Simulation summary

Formula  Symmetry  Theory  Cell volume per atom [Å3/atom]
CdTlI3  Pnma  PBE  39.7